DFT results

Q: What does HSE06@PBE give for CsHgAs3O6 (R3, No. 146) (biaxially strained by -1% in the (0001) plane)?
A: The calculated band gap is 2.84 eV.

Task: estimate the DFT (LDA) result for Cs3YBr6 (Fm-3m, No. 225) (external pressure of 6 GPa).
Answer: volume 34.6 Å³/atom

Task: estimate the WC result for an atomically thin sheet of BiSbTe3 (remark: doubtful).
Answer: ionization potential 4.24 eV

Q: What does DFT (PBE) give for TaAlB4 (Pmmm, No. 47)?
A: The bulk modulus is 243 GPa.